| Formula | Symmetry | System | Theory | Computed direct gap Eg,dir [eV] |
|---|---|---|---|---|
| CaMg2Bi2 | P-3m1 | at 4 GPa | GW (G0W0 from PBEsol) | 1.424 |